Task: estimate the r²SCAN result for RbBa2Hf2TaO9 [No. 63].
Answer: density 7.79 g/cm³, energy above competing phases 40 meV/atom and cohesive energy 6.77 eV/atom

Q: What does r²SCAN give for ZrCoSn [P-62m]?
A: The density is 8.44 g/cm³, the energy above competing phases is 20 meV/atom, the cohesive energy is 5.00 eV/atom and the states at Fermi level is 0.22 per eV per atom.

Task: estimate the r²SCAN+rVV10 result for Bi2Se [No. 164].
Answer: density 8.65 g/cm³, energy above competing phases 13 meV/atom, cohesive energy 2.83 eV/atom and states at Fermi level 0.07 per eV per atom

Task: estimate the r²SCAN result for Pt3Cd2P [No. 213].
Answer: density 14.16 g/cm³, energy above competing phases 82 meV/atom, cohesive energy 4.16 eV/atom and states at Fermi level 0.35 per eV per atom

Task: estimate the r²SCAN result for Co5Ni3B4 [No. 38].
Answer: density 8.30 g/cm³, energy above competing phases 22 meV/atom, cohesive energy 5.40 eV/atom and states at Fermi level 0.47 per eV per atom

Q: What does r²SCAN give for V12N13 [P-6m2]?
A: The density is 6.20 g/cm³, the energy above competing phases is 68 meV/atom, the cohesive energy is 5.97 eV/atom and the states at Fermi level is 0.21 per eV per atom.

Q: What does r²SCAN give for Zr15Ni16Sn14Sb2 [No. 42]?
A: The density is 7.68 g/cm³, the energy above competing phases is 49 meV/atom, the cohesive energy is 5.17 eV/atom and the states at Fermi level is 0.46 per eV per atom.

Q: What does r²SCAN give for MgCN2 [No. 166]?
A: The density is 2.46 g/cm³, the energy above competing phases is -317 meV/atom and the cohesive energy is 5.48 eV/atom.